Calculated properties

ScHf2As3 (C2/m)
functional: r2SCAN
reflectance dip wavelength: 580 nm
R at the reflectance dip: 36 %

triclinic C38H22Br2N2O6Zn (#2)
functional: r²SCAN+rVV10
hole effective mass at 16° from the b axis: 15 m₀
hole mass 22° off the bc-plane normal: 19 m₀